DFT results

1. Ca2CuO3 (space group Immm): GGA-PBEsol average DOS within approximately ±0.2 eV of the Fermi level 0.117 states/eV per atom